DFT results

Within r2SCAN0, MgTe (R3m, #160) (remark: doubtful: the k-mesh, or the interpolation on it, may be too coarse) is found to have a computed band gap of 4.26 eV. In experiments on MgTe (phase not stated), the band gap is 3.5 eV (approximate).
Within GGA-PBEsol, CsKHfF6 (P312) is found to have an arithmetic mean of the Voigt and Reuss shear moduli of 6.82 GPa, a Hill Young's modulus E$_H$ of 17.94 GPa, a C11 of 34.51 GPa, a C12 of 21.09 GPa and a C13 of 10.34 GPa.
TiTa2V3N6 (P3m1) (on the lattice of TiTa2Nb3N6) was studied in DFT-LDA, where its net spin moment equals 0.00 Bohr magnetons per atom.
Within Tersoff (force field), ordered Ge$_{0.625}$Si$_{0.375}$ (Cm, #8) (+1% biaxial strain in the (010) plane) is found to have a strain energy per atom of 2.494 meV atom⁻¹ and a direction-averaged in-plane stress σ$_{ip}$ (positive for tension) of 1.815 GPa.
RbBaF3 (R3c) was studied in GGA-PBEsol, where its effective mass of electrons equals 0.53 mₑ.
CsAgSnCl6 (P312) (+4.5% shear strain between [11-20] and [1-100]) was studied in GW (G0W0 from HSE06), where its computed band gap equals 4.89 eV.
Within HISS+SOC, SnAg$_4$Mg (F$\bar{4}$3m, #216) is found to have a computed band gap of 0.00 eV.
Within HSE, ZnAlPS (R3m) (+2% biaxial strain in the (10-10) plane) is found to have a computed band gap of 2.82 eV.
HgAu$_2$SiS$_3$Se (Cm, #8) was studied in r2SCAN+D3(BJ)-ATM (remark: doubtful: it relaxed to a cell whose proportions differ from the given one's by over 8%), where its effective mass of electrons equals 0.34 mₑ.
Within r2SCAN+D3(BJ), Cd$_3$BeO$_4$ (I$\bar{4}$2m, #121) is found to have an effective mass of electrons of 0.17 mₑ.
Within SCAN+rVV10, InCuPt$_2$ (I4/mmm, #139) is found to have a volume per atom of 14.9 Å³ per atom.
Within HSE, Tl$_2$AsBi (I$\bar{4}$2d, #122) is found to have an electronic DOS in a window of about ±0.2 eV centered on the Fermi energy of 0.075 states/eV per atom.
Within GGA-PBEsol, Al$_2$CuIr (P$\bar{6}$m2, #187) is found to have a formation energy of -0.36 eV atom⁻¹.
Ta4ZnC2P (P-6m2) was studied in GGA-PBEsol, where its C33 equals 326.2 GPa, its C44 equals 159.0 GPa, its isotropic Poisson ratio (VRH) equals 0.237, its longitudinal sound speed in the polycrystalline material equals 5.507 km s⁻¹, its polycrystalline transverse sound velocity equals 3.231 km s⁻¹ and its elastic-constant Debye temperature T$_D$ equals 446.2 K.
Within DFT-LDA, ZrLaB$_4$ (P6/mmm, #191) (remark: without LO-TO splitting) is found to have a highest-frequency Γ mode without LO–TO splitting of 755 1/cm.
Within r²SCAN, Al4P3Sb (R3m) (remark: without LO-TO splitting) is found to have a highest-frequency Γ mode without LO–TO splitting of 459 1/cm.